Simulation summary

We ran r2SCAN+rVV10 on the etch step (*O)2SiF2 + ClF3(g) → (*O)SiF3 + *OClF2 (ClF3 breaking the Si-O back bond) on α-quartz SiO2(0001) with 9.7 F per nm² (1.44 nm² cell) and found that its r(Si-F) at the TS, bond formed is 1.69 Å, its r(O-Cl) at the TS, bond formed is 2.16 Å, its F-Cl separation at the saddle point (bond broken in the reaction) is 2.30 Å, its Si-O separation at the saddle point (bond broken in the reaction) is 1.80 Å and its lower bound on the imaginary frequency of the transition state is 58 1/cm.